DFT results

Crystal  Case  Theory  Remark  Infrared intensity (per cell, field normal to the surface) [km/mol]
hydroxylated α-cristobalite SiO2(101) (single silanols, 4.9 OH/nm²)  band of the Hf-O stretch of OH bonded to Hf (one mode per cell) at the reacting site after the step O-HfCl3* + H2O → O-HfCl2(OH)* + HCl (earlier: HfCl4 binds at O-H and loses Cl as HCl), 1.6 nm² cell  rev-vdW-DF2  not checked against measurements; the product may have lower forms; less sure, as it couples to atoms that were held  0.4